DFT results

According to r2SCAN+rVV10 with HSE06 band edges, Ti-site Nb (Nb_Ti) in ilmenite TiSnO₃ has a transition level above valence band (+1/0) of 1.20 eV, a transition level below conduction band (+1/0) of 0.69 eV and a transition level below conduction band (0/-1) of 0.45 eV.
At the r2SCAN+rVV10 and r2SCAN level, trigonal Mg₅Te₄Se (P3m1) shows an electron Frohlich coupling of 0.826, an electron polaron binding of 30 meV and an electron polaron mass of 0.44 m_e.
According to r²SCAN, tetragonal TaNbIr₂ (P4/mmm) has a quadrupole coupling size (Nb) of 1.94 MHz, a highest NQR line (Nb) of 0.323 MHz, a field gradient Vzz (Ir) of 4.33 ×10²¹ V/m², a field gradient's asymmetry (Ir) of 0.00, a quadrupole coupling size (Ir) of 85.3 MHz and a highest NQR line (Ir) of 42.7 MHz.
At the r2SCAN+SOC level, K4RhO4 (C2/m) shows an orbital moments (spins along [−0.89 −0.01 1], Rh) of 0.000 μB, an orbital moments (spins along [−0.89 −0.01 1], O) of 0.010 μB, an orbital moments (spins along [0.57 −0.12 1], Rh) of 0.086 μB and an orbital moments (spins along [0.57 −0.12 1], O) of 0.001 μB.
At the r²SCAN level, La6RuAu2O (P21/c) shows a field gradient Vzz (Au) of -15.5 ×10²¹ V/m² and a field gradient's asymmetry (Au) of 0.74.
According to r²SCAN, monoclinic Rh₂Pt₆Cu (C2/m) has a spin wave stiffness of 390 meV Å² and an exchange stiffness of 3.9 pJ/m.
According to r²SCAN, the 193Ir Mössbauer effect in tetragonal CaRhIrAs₂ (I4̄m2) has a quadrupole splitting (Ir) of 0.60 mm/s, a field gradient Vzz (Ir) of 3.86 ×10²¹ V/m² and a field gradient's asymmetry (Ir) of 0.00.
According to r2SCAN+SOC, holes in orthorhombic TaNiTe₅ (Cmcm) (remark: The undoped crystal's own electrons and holes change the coefficient by 10 μV/K or more up to 10²¹ per cm³ at 300 K, up to 10²¹ at 600 K and up to 10²¹ at 900 K, and the second set's often at heavier doping and lower temperature too. Those values, of which some even have their sign reversed, hang on the overlap, and on giving electrons and holes the same relaxation time. r2SCAN can close a real gap. HSE06 gives these bands no gap) has a Seebeck coefficient at 300 K (doping 1e+18 per cm³) of -2 μV/K and a Seebeck coefficient at 300 K (doping 1e+19 per cm³) of -2 μV/K.
At the r2SCAN+SOC level, tetragonal Ti₄FeCo₅ (P4/mmm) shows an orbital moments (spins along c, Fe) of 0.050 μB and an orbital moments (spins along a, Fe) of 0.052 μB.
At the r2SCAN+SOC level, rhombohedral HgMnTe₂ (R3m) shows an orbital moments (spins along c, Hg) of 0.003 μB and an orbital moments (spins along a, Hg) of 0.006 μB.
According to r²SCAN, BaMnPtO6 (P312) has a rms displacement at 298 K (Ba, c) of 0.080 Å, a rms displacement at 298 K (Ba, perpendicular to c) of 0.105 Å, a rms displacement at 298 K (Mn, c) of 0.086 Å, a rms displacement at 298 K (Mn, perpendicular to c) of 0.071 Å, a rms displacement at 298 K (Pt, c) of 0.080 Å and a rms displacement at 298 K (Pt, perpendicular to c) of 0.066 Å.
According to r²SCAN, orthorhombic Mg₅Au (Cmcm) has a field gradient Vzz (Au) of 16.2 ×10²¹ V/m², a field gradient's asymmetry (Au) of 0.20, a quadrupole coupling size (Au) of 214 MHz and a highest NQR line (Au) of 108 MHz.